Formula & Space group & Case & Functional & Result \\
\hline
Ru$_{3}$Zn & P$\bar{6}$m2 & +2% biaxial strain parallel to (10$\bar{1}$0) & LDA & density of states N(E) averaged over approximately E$_{F}$ ± 0.2 eV 0.618 states/eV per atom; mean Fermi speed 4.765 10⁵ m/s \\
IrCuGa4 & I422 & - & LDA & density of states N(E) averaged over approximately E$_{F}$ ± 0.2 eV 0.431 states/eV per atom \\
TaRuO4 & Cmmm & - & PBEsol+SOC & density of states N(E) averaged over approximately E$_{F}$ ± 0.2 eV 0.555 states/eV per atom; largest local spin magnetic moment μ$_{spin}$ 0.657 μ_B; largest absolute orbital contribution to an atom's magnetic moment 0.080 μ_B \\
BiTeO & I4/mmm & - & BEEF-vdW & density of states N(E) averaged over approximately E$_{F}$ ± 0.2 eV 0.144 states/eV per atom \\
ZrTa$_{2}$Ru$_{3}$ & P4/mmm & - & HSE12s & density of states N(E) averaged over approximately E$_{F}$ ± 0.2 eV 0.635 states/eV per atom \\
Cu$_{2}$MoBr$_{6}$ & R$\bar{3}$ & -1.2% biaxial strain parallel to (0001) & LDA & density of states N(E) averaged over approximately E$_{F}$ ± 0.2 eV 0.479 states/eV per atom; spin polarization near the Fermi level 99.71 %; largest local spin magnetic moment μ$_{spin}$ 2.040 μ_B \\
Sc$_{3}$AgGa$_{5}$ & P$\bar{6}$2m & - & LDA & density of states N(E) averaged over approximately E$_{F}$ ± 0.2 eV 0.408 states/eV per atom \\
LuSi & Cmcm & - & r2SCAN & density of states N(E) averaged over approximately E$_{F}$ ± 0.2 eV 0.416 states/eV per atom \\